DFT results

Ge2SnTiO6 [P4/mmm] was studied in DFT (PBE), where its me* equals 0.29 m0.
Within DFT (PBE), Zn5S2SeTe2 [C222] is found to have a me* of 0.10 m0.
Ga3Al2As5 [Imm2] was studied in DFT (PBE), where its me* equals 0.07 m0.
Within DFT (PBEsol), the cadmium indium aluminum oxide CdInAlO4 [R3m] (+2% [11-20] uniaxial strain) (remark: doubtful: the differences between the cells may be largely numerical noise or rounding) is found to have a me* of 0.22 m0.
SiO2 [P6222] was studied in DFT (PBE), where its me* equals 0.52 m0. When SiO2 (amorphous) is measured, the electron mass is 0.5 m_e (film, tunnelling effective mass, thermally grown thin oxide, Fowler-Nordheim tunnelling).
Within DFT-LDA, CuAlC2O6 [R-3] is found to have a me* of 1.11 m0.
Within mBJ, the cadmium zinc sulfide CdZnS2 [P3m1] (+1.2% (10-10) biaxial strain) is found to have a me* of 0.30 m0.
Within DFT (PBEsol), GeSiO4 [P321] (+2% (0001) biaxial strain) is found to have a me* of 0.59 m0.
PbGeS2 [Pmc21] (-1.5% uniaxial strain along [100]) was studied in rev-vdW-DF2, where its me* equals 0.32 m0.
Within LAK, the magnesium scandium hafnium oxide MgSc2HfO6 [Imm2] is found to have a me* of 0.86 m0.
Within r2SCAN meta-GGA, the barium hafnium zirconium oxide Ba3HfZr2O9 [Cmmm] is found to have a me* of 0.51 m0.
In3GaS4 [P3m1] (on the lattice of In3GaSe4) was studied in PBE+D3(BJ), where its me* equals 0.17 m0.
Within MS2, MgGeAs2 [I-42d] (constrained to the CdGeAs2 lattice) is found to have a me* of 0.10 m0.
ZrSiN2O [Cc] was studied in revPBE, where its me* equals 2.15 m0.
Sn2BiTaO6 [Pmm2] was studied in r2SCAN meta-GGA, where its me* equals 0.64 m0.
rock-salt MgS [Fm-3m] (+1.5% biaxial strain in the (111) plane) was studied in DFT (PBEsol), where its me* equals 0.34 m0.
Within rev-vdW-DF2, Sc2InGaO6 [P-3m1] (+1.6% biaxial strain in the (0001) plane) is found to have a me* of 0.29 m0.
Within PBE+D3(BJ), In4Se3S [R3m] (-2.4% (0001) biaxial strain) is found to have a me* of 0.10 m0.
the yttrium indium aluminum nitride Y2In2AlN5 [R-3m] (+1% (0001) biaxial strain) was studied in DFT (PBEsol), where its me* equals 0.18 m0.
the lithium copper chloride LiCuCl2 [P4/mmm] was studied in PBEsol+D3(BJ) (remark: doubtful), where its me* equals 0.29 m0.
the gallium aluminum nitride GaAl2N3 [Pm] was studied in DFT (PBE), where its me* equals 0.26 m0.
the lead tin titanium oxide Pb3SnTi2O9 [Cmm2] was studied in DFT (PBEsol), where its me* equals 0.78 m0.
An ultrathin sheet of zinc bismuth telluride ZnBi2Te4 (strained +2.4% along both in-plane axes) was studied in revPBE, where its me* equals 0.08 m0.
Within LAK, SnSi4C5 [R3m] (shear strain of +6.75% between the [1-100] and [0001] directions) is found to have a me* of 0.42 m0.